Calculations on the (001) surface of Sr8Pd23AuO32 in I-4m2 with r²SCAN yield a surface energy per unit area of 1.91 J/m².
With r²SCAN, we obtain for Pb2O(SO4) in C2/m a magnetic moment of 0.00 μ_B/atom.
Calculations on rosiaite-type CaSb2O6 with r²SCAN yield a mass density of 5.23 g/cc, a decomposition energy (negative if stable) of -78 meV/atom and a cohesive energy per atom of 4.76 eV per atom.
Calculations on 1T-ZrS2 in P-3m1 with HSE06 yield a calculated Eg (direct) of 2.39 eV and a calculated energy gap including spin-orbit interaction of 1.67 eV. Experimentally, it has a band gap of 1.68 eV (n-type).
Calculations on Nb2Ir6B in Fm-3m, no. 225 with r²SCAN yield an E_f of -0.54 eV per atom.
Calculations on MgTiMo(PO4)3 in R3c, no. 161 with r2SCAN+U yield a calculated band gap Eg of 1.26 eV.
Calculations on the Fe(In) defect in SrIn2O4 in Pnma, no. 62 with r2SCAN, against HSE06's band edges yield a donor energy level below the bottom of the conduction band of 1.99 eV and a depth of the defect's deepest level from the nearer band edge of 1.47 eV.
Calculations on Tl2AgNbS4 in Fddd, no. 70 with r2SCAN+rVV10 yield a magnetic moment of 0.00 μ_B/atom.
Calculations on β-BiNbO4 with r²SCAN yield an ε_inf of 5.76, a lowest optical phonon frequency at Γ of 48 1/cm and a maximum zone-center phonon frequency with LO-TO splitting of 884 1/cm.
With r2SCAN+rVV10, we obtain for Bi3AuSe2 in Cmmm, no. 65 a bulk modulus of 50 GPa.
With HSE06+D3, we obtain for Hg3BeTe4 in I-42m a magnetic moment of 0.00 μ_B/atom.
Calculations on Ni3Te2 in P21/m with r²SCAN yield a shear modulus of elasticity of 37 GPa and a Young's modulus E of 97 GPa.
Calculations on BaAg2SiTe4 in I222 with r2SCAN+rVV10 yield a mass density of 5.88 g/cc, a decomposition energy (negative if stable) of 13 meV/atom and a cohesive energy per atom of 3.54 eV per atom.
With r²SCAN, we obtain for a (10-10) slab of ErCu4Be in P-6m2, no. 187 a surface energy per unit area of 1.59 J/m².
Calculations on Na3La9O3(BO3)8 in P-62m, no. 189 with an estimate of Ce³⁺'s light (r2SCAN+U ΔSCF and a learned potential's force constants) yield an estimated Ce³⁺ Stokes shift of 0.72 eV and a predicted full width at half maximum of each of the two Ce³⁺ emission sub-bands at 300 K of 354 meV.
With r²SCAN, we obtain for Al7Ti8NbN16 in P-1, no. 2 an E_f of -1.56 eV per atom.